First-principles data

Formula & Symmetry & Case & Functional & Result \\
\hline
In2PbS5 & P1 & using the In2SnS5 cell parameters & DFT-HSE06 & calculated band-gap energy 1.86 eV \\
Li2Sn3GeTe6 & C2/m & - & DFT-PBEsol & mean atomic volume 27.0 Å³/atom \\